Calculated properties

According to transition-state theory on optB88-vdW//r²SCAN+rVV10 (no better than guessing on published processes), the initial uptake of Mo(CO)6 after the inhibitor C6H6 (100 Pa; a full layer wherever it stays) on bare Mo(110) versus amorphous SiO2 with 4.1 OH per nm² (precursor at 10 Pa) (remark: r2SCAN+rVV10 missed its lab check on sticking probabilities; first steps on ideal surfaces, not a film's selectivity; one patch of a glass that a learned potential made; the slab has a lower form; this approach missed its lab check on selectivity; uptake on Mo(110) is rough) has a log10[uptake rate on Mo(110) / uptake rate on SiO2] at 150 °C of 0.3, a log10[uptake rate on Mo(110) / uptake rate on SiO2] at 250 °C of 0.0 and a log10[uptake rate on Mo(110) / uptake rate on SiO2] at 350 °C of -0.2.